Computed values

formula	case	functional	remark	O–H distance of the newly created bond at the product geometry [Å]
amorphous SiO2 with a surface F coverage of 4.1 nm⁻²	etch step (*O)SiF3 + H(g) → *OH + SiF3(g) (H• breaking the last Si-O back bond, from the O side; once the site has reacted with 1 HF), before the step the site Si has bonds of 1.56, 1.57 and 1.57 (to F) and 1.61 Å (to O), of which the 1.61 Å one breaks, 1.45 nm² slab cell	r2SCAN+rVV10	one patch of a glass that a learned potential made; one site of one small amorphous model; the surface is metastable, as it has a lower form	0.97